DFT results

| Compound | Space group | Case | Functional | Remark | Result |
|---|---|---|---|---|---|
| β-trisilicon tetranitride | P6_3/m | Si-B pair (Si_{N}–B_{Si}), in its lowest form at each charge | DFT-HSE06 | not checked against measurements | lowest eigenvalue of the elastic dipole tensor in charge state +2, with the Fermi level at the VBM (positive for lattice expansion) -10.8 eV; intermediate principal component of the defect elastic dipole in charge state +2, Fermi energy at the valence-band maximum, positive for a defect that expands the host 6.9 eV; elastic dipole tensor, max. principal value (q = +2, EF at VBM, > 0 for expansion) 24.5 eV |
| gaseous AlBrI2⁻ | - | doublet, anion of: bromodiiodoaluminium | ωB97X-D3(BJ) | - | charge on the Al atom from Hirshfeld population analysis (HPA) 0.04 e; charge on the Br atom from Hirshfeld population analysis (HPA) -0.35 e; Hirshfeld charge on each I atom -0.35 e; Hirshfeld spin population on the Al atom 0.68; Hirshfeld spin population on the Br atom 0.09; unpaired spin population on each iodine from Hirshfeld analysis 0.11 |
| SiO2(101) (α-cristobalite) with a surface F density of 4.9 nm⁻² | - | recoil ejection of O from the surface, kick 25° from the outward normal at a random open azimuth to the O atom, which has 2 O-Si bonds to the surface and lies 1.42 Å below the highest atom, 1.63 nm² cell at 0 K | r2SCAN molecular dynamics | not checked against measurements; from the kinematics of one elastic head-on hit from behind, so not a sputtering threshold | minimum He ion energy needed to transfer the threshold recoil energy 21.1 eV; minimum Ne ion energy needed to transfer the threshold recoil energy 13.7 eV; minimum Ar ion energy needed to transfer the threshold recoil energy 16.5 eV; minimum Kr ion energy needed to transfer the threshold recoil energy 25.1 eV; minimum Xe ion energy needed to transfer the threshold recoil energy 34.9 eV; electron beam energy at the knock-on threshold 90.5 keV |
| α-PbO2-structured TiO2 with 1 Ti replaced by Er and 1 O replaced by F in a cell of 8 formula units | - | lowest arrangement found, stress-free | DFT-PBEsol | the same calculation in r2SCAN+rVV10 missed its lab check; these methods wrongly put other TiO2 phases below rutile; the α-PbO2-type cell's phonons weren't tested | relative phase energy E − E(rutile) -28.1 meV per formula unit |
| Al(CH3CH(CH2)CH3)2(Me-amd) adsorbed on Al/Ni-terminated NiAl(110) | - | Me-amd: N,N'-dimethylacetamidinate | detailed balance with unit sticking on optB88-vdW//rev-vdW-DF2 | the same calculation in rev-vdW-DF2 missed its lab check on binding energies | log10 of the thermal desorption rate constant k_des in s⁻¹ at 200 °C 4.2; log10 of the thermal desorption rate constant k_des in s⁻¹ at 300 °C 7.1; log10 of the thermal desorption rate constant k_des in s⁻¹ at 400 °C 9.1 |
| glassy Ga2O3 | - | Ga atom (neighbours O at 1.83, 1.88 and 1.88 Å; H at 1.52 Å; nearest metal Ga at 3.03 Å; 1.52 Å from the defect) at interstitial H (charge -1; as H on metal; nearest metals Ga at 1.5 Å, Ga at 2.9 Å, Ga at 2.9 Å, Ga at 3.0 Å and Ga at 3.0 Å) | LAK ΔSCF on r2SCAN geometries | not checked against measurements; a learned potential made the glass; usually not the lowest form at this charge; includes a lasting rearrangement of the glass; without the cell's charged background, about 0.2 eV higher per unit of positive charge | Ga 2p core-level binding energy shift relative to the Ga average in the defect-free film -0.35 eV |
| amorphous InGaZnO4 (cooled at 3 K/ps) | - | O atom (of a hydroxyl; neighbours In at 2.22 Å (which has 6 O), In at 2.25 Å (6 O), Zn at 2.32 Å (5 O); H at 0.976 Å; 0.98 Å from the defect) at interstitial H (charge +1; as a hydroxyl; nearest metals Zn at 2.3 Å, In at 2.7 Å, In at 2.7 Å, In at 2.8 Å and Zn at 3.0 Å) | r2SCAN ΔSCF | a learned potential made the glass; without the cell's charged background, about 0.2 eV higher per unit of positive charge | O 1s core-level binding energy shift relative to the O average in the defect-free film 1.02 eV |
| a single Co adatom on one layer of pseudomorphic Ag on Pt(111) | - | - | DFT-PBEsol | the same calculation in r2SCAN+rVV10 missed its lab check on metal adatoms; the added element's arrangement is assumed | adatom adsorption energy, E_ads = E(slab+atom) − E(slab) − E(atom) -2.975 eV |
| bare Ru(0001) slab | - | C atom (in CH3; bonded to 3 H, and to 3 Ru of the surface) of reacted HfCp2Me2 (split into C11H13Hf (on Ru) and CH3 (on Ru)), coverage 0.99 per nm² | r2SCAN+rVV10 | other products may be lower | C–H bond length 1.11 Å; distance from C to the nearest surface Ru atom 2.26 Å; d_max(C–Ru) to the surface 2.32 Å; vertical distance above the highest heavy atom of the adsorbate-free surface 1.7 Å |
| C2H4 adsorbed on Ir(211) | - | 1.09 nm² cell | RPBE//rev-vdW-DF2 | a forced packing, past saturation | average E_ads at 7.3 adsorbates/nm², negative for exothermic adsorption 0.00 eV; average E_ads at 8.2 adsorbates/nm², negative for exothermic adsorption 0.54 eV |
| NH2 adsorbed on Rh(211) | - | 1.07 nm² cell | RPBE//rev-vdW-DF2 | the surface itself rearranges; at best metastable in rev-vdW-DF2 | ΔEf per adsorbate at 17.8 nm^-2 vs. NH3(g) and H2(g), mean 1.09 eV |
| gas-phase reaction ZrH(NMe2)3 → Zr(NMe2)3 + H | - | - | r2SCAN-D4//PBE0-D3(BJ) | not checked against measurements | reaction enthalpy for bond cleavage at 298 K 311.8 kJ mol⁻¹ |
| H interstitial in amorphous In-Ga-Zn-O (In:Ga:Zn = 3:1:2) | - | Fermi level at the conduction band minimum, against ½H2 | DFT-r2SCAN | a learned potential made the glass; not checked against measurements | inter-sample standard deviation of the defect formation energy at its most stable site, charge +1 0.15 eV; sample-to-sample standard deviation of the defect formation energy at the lowest-energy site (q = -1, only hydride configurations counted at q = -1) 0.21 eV |
| SiO2 with an underlying Si3N4 layer | - | Si atom (bonded to 4 N at 1.74 to 1.80 Å; 6.8 Å into the amorphous Si3N4 from the interface) in a stack | DFT-HSE06 | one small model of the interface | IAO atomic charge of silicon in the electronic ground state 1.45 e |
| gaseous ZnEt2(NMe3) | - | name: diethyl(trimethylamine)zinc | r2SCAN-D4//ωB97X-D3(BJ) | not checked against measurements | IE_v 7.43 eV; IP_ad 6.71 eV |
| bare MgO(100) | - | surface O atom (bonded to 5 Mg, and to Si of the adsorbate; 0.1 Å above the adsorbate-free surface's top heavy atom) beside intact adsorbed trisilylamine, coverage 0.71 per nm² | r2SCAN ΔSCF on r2SCAN+rVV10 geometries | its lab check passed, but had no case like this; at best metastable, as a reacted form is lower | O 1s XPS peak position on a binding-energy scale zeroed at the adsorbate-free surface's vacuum level and calibrated with one measured line 535.52 eV; O 1s chemical shift referenced to the substrate's own O 1s line 1.65 eV; initial-state term of ΔEB(O 1s) relative to the substrate line 1.63 eV; final-state component of the O 1s CLS (referenced to the substrate line) 0.02 eV |
| BuNH2 adsorbed on Mo(110), with half a layer of O in threefold hollows (2×1) | - | coverage 0.89 per nm², intact | vdW-DF2 | - | minimum N-Mo distance between adsorbate N and surface Mo 2.44 Å |
| diamond cubic Si | Fd-3m | interstitial C next to interstitial H, charge 0, C1 symmetry, local vibrational mode: the 2nd highest of 7, a bend or wag of H across its bond to C | RPBE at r2SCAN's lattice | - | harmonic mode frequency ω (64-site supercell, Brillouin zone sampled at one point) 1062 cm^-1 |
| an isolated pair of neutral Mn and Ni atoms | - | lowest electronic state found, classical scattering by the repulsive part of the potential, by centre-of-mass energy | scalar-relativistic ωB97M-V | not checked against measurements | momentum-transfer cross section at 100 eV 3.08 Å²; momentum-transfer cross section at 300 eV 1.91 Å²; momentum-transfer cross section at 1000 eV 1.04 Å²; momentum-transfer cross section at 3000 eV 0.551 Å² |
| wurtzite aluminium nitride | - | C substituting for N (C_{N}), charge -1 | DFT-r2SCAN | - | average net Bader charge of 4 aluminum atoms at a distance of 1.9 Å from the defect centre 2.37 e; atoms-in-molecules (AIM) charge of one aluminum atom 3.0 Å from the defect's center 2.40 e; average net Bader charge of 10 nitrogen atoms at a distance of 3.1 Å from the defect centre -2.40 e |
| gaseous carbonyl sulfide (COS) | - | S atom (bonded to C), isolated molecule | r2SCAN on r2SCAN+rVV10 geometries | - | atoms-in-molecules (AIM) charge on S in the ground state 0.51 e; net Bader charge of the core-ionized sulfur atom, core-hole charge included 0.50 e |
| atomic F adsorbed on GaAs(100)-(2×2), ending in As dimers with one H each | - | coverage 0.78 per nm² | RPBE-D3//r2SCAN+rVV10 | not checked against measurements; a self-trapped state could be lower; the gap nearly closes, so it's sensitive to the cell and method | adsorbate binding energy Eb (more negative = stronger binding) -3.17 eV; adsorption energy E_ads, with ½ E(F2) as the adsorbate reference -2.19 eV |
| Ru(PF3)4 surface species on a RuAl(100) slab with aluminum termination | - | - | rev-vdW-DF2 | some starts fell apart, so it may be short-lived | Bader charge on the adsorbate (net) -2.02 e; work-function difference between the surface with and without the adsorbate, one adsorbate per 1.61 nm² 0.98 eV; highest unscaled harmonic adsorbate frequency ω_max 863 cm^-1 |
| gaseous SiCl2I | - | name: dichloroiodosilyl radical | binary-encounter-Bethe (BEB) theory on Hartree-Fock orbitals with an ωB97M-V threshold | not checked against measurements | 10 eV total electron ionisation (EI) cross-section 0.192 Å²; 12 eV total electron ionisation (EI) cross-section 0.836 Å²; 15 eV total electron ionisation (EI) cross-section 2.65 Å²; 20 eV total electron ionisation (EI) cross-section 6.22 Å²; 30 eV total electron ionisation (EI) cross-section 10.6 Å²; 50 eV total electron ionisation (EI) cross-section 13.6 Å² |